Formula, Space group, System, Method, "Closest iodine–antimony distance, charge state +1 [Å]", off-center displacement of I (charge state +1) [Å], "Closest iodine–antimony distance, charge state -1 [Å]", off-center displacement of I (charge state -1) [Å]
stibnite antimony trisulfide, "Pnma, orthorhombic", "S-site I, on the 4c site with 3 Sb neighbours at a mean 2.63 Å", r2SCAN+rVV10, 3.07, 0.34, 3.07, 0.32